First-principles data

Crystal & Symmetry & observed & Functional & Result \\
\hline
MoZrCN & R3m & - & DFT-PBE & ρ 7.822 g/cm3; average nearest-neighbour interatomic distance 2.212 Å; lattice parameter a 3.182 Å; lattice constant c 15.48 Å; average Zr-site bond length (6 nearest neighbors) 2.270 Å \\
AlYBN$_3$ & P3m1 & - & rev-vdW-DF2 & ρ 4.377 g/cm3; average nearest-neighbour interatomic distance 1.846 Å; lattice parameter a 3.070 Å; lattice constant c 15.68 Å; average Y-site bond length (3 nearest neighbors) 2.132 Å \\
PtHfSe$_2$Te$_2$ & Pm & - & PBE+D3(BJ) & ρ 8.923 g/cm3; average nearest-neighbour interatomic distance 2.623 Å; lattice parameter a 6.130 Å; cell length b 3.837 Å; lattice constant c 6.226 Å; lattice parameter β (conventional cell) 91.15 degrees \\
Ruddlesden-Popper MoSr$_2$O$_4$ & - & a = 3.92, c = 12.84 Å (K2MgF4 type) & DFT-PBE & ρ 5.551 g/cm3; average nearest-neighbour interatomic distance 2.147 Å; lattice parameter a 3.922 Å; lattice constant c 13.04 Å; average Mo-site bond length (6 nearest neighbors) 2.017 Å \\
MoSSe & P6$_3$mc & - & PBE+D3(BJ) & ρ 6.234 g/cm3; average nearest-neighbour interatomic distance 2.443 Å; lattice parameter a 3.210 Å; lattice constant c 12.36 Å; average Mo-site bond length (6 nearest neighbors) 2.463 Å \\
AgCuGeO$_3$ & Pmm2 & - & DFT-PBE & ρ 5.995 g/cm3; average nearest-neighbour interatomic distance 1.926 Å; lattice parameter a 3.067 Å; cell length b 11.43 Å; lattice constant c 4.615 Å; average Cu-site bond length (3 nearest neighbors) 2.011 Å \\
As$_3$Al$_2$B$_3$N$_8$ & Pmm2 & - & PBE+D3(BJ) & ρ 3.821 g/cm3; average nearest-neighbour interatomic distance 1.629 Å; lattice parameter a 2.812 Å; cell length b 5.839 Å; lattice constant c 11.20 Å; average As-site bond length (3 nearest neighbors) 1.991 Å \\
CrHfN$_2$ & P4/mmm & - & DFT-PBEsol & ρ 10.46 g/cm3; average nearest-neighbour interatomic distance 2.160 Å; lattice parameter a 3.083 Å; lattice constant c 4.320 Å; average Hf-site bond length (6 nearest neighbors) 2.173 Å \\
WTaCN & Pmm2 & - & DFT-PBE & ρ 15.02 g/cm3; average nearest-neighbour interatomic distance 2.210 Å; lattice parameter a 2.868 Å; cell length b 2.951 Å; lattice constant c 10.21 Å; average W-site bond length (6 nearest neighbors) 2.208 Å \\
SnHg$_4$Se$_5$ & I4/mmm & - & DFT-PBEsol & ρ 9.314 g/cm3; average nearest-neighbour interatomic distance 2.829 Å; lattice parameter a 4.042 Å; lattice constant c 28.72 Å; average Hg-site bond length (6 nearest neighbors) 2.866 Å \\
Ga$_2$Cd$_3$O$_5$Cl$_2$ & I4/mmm & - & PBE+D3(BJ) & ρ 6.213 g/cm3; average nearest-neighbour interatomic distance 2.227 Å; lattice parameter a 3.803 Å; lattice constant c 23.19 Å; avg. 1NN shell distance (Cd site) 2.666 Å \\
HfWO$_4$ & Pmn2$_1$ & - & DFT-PBE & ρ 9.675 g/cm3; average nearest-neighbour interatomic distance 2.021 Å; lattice parameter a 3.035 Å; cell length b 9.821 Å; lattice constant c 4.910 Å; average Hf-site bond length (6 nearest neighbors) 2.083 Å \\